## TiSi2 (titanium disilicide) (Fddd, #70), freestanding 0.62-nm-thick (010)-oriented thin film, with a the shortest axis and c the longest, 9 atomic layers, both faces Si-terminated and cut 0.72 Å above the next Ti layer, with 4.9 H atoms/nm² adsorbed in an ordered layer on the top face
PBEsol on rescaled r2SCAN geometries results
remark: not checked against measurements
[E(slab + n H) − E(slab) − (n/2) E(H2)]/n without ZPE: -0.47 eV